Calculated properties

Formula	Case	Functional	Remark	Calculated Ē(I p, gap) − EV [eV]	Calculated lower bound of the I p defect band in the gap, referenced to the VB edge [eV]	Calculated upper edge of the I p gap level relative to the VBM [eV]	Fractional occupation of the I p impurity level within the gap [%]	I-atom weight of the I p gap level [%]
iodine-doped SnO₂ (space group P42/mnm) with 2.08% of the oxygen substituted (1.1×10²¹ dopant atoms/cm³)	periodic array of neutral dopants, undoped r2SCAN lattice, site symmetry m, no SOC	HSE06 on r2SCAN geometries	not checked against measurements; another form is close in energy, and other methods may prefer it	0.44	0.29	0.58	100	31